Simulation summary

Calculations on LiLa3Ag4 (space group Im-3m) with DFT (PBEsol) (remark: doubtful: the cell and its end members may not have kept one structure) yield an enthalpy of mixing ΔH_mix from the Pm-3m end members LiAg and LaAg of 62.06 meV per atom.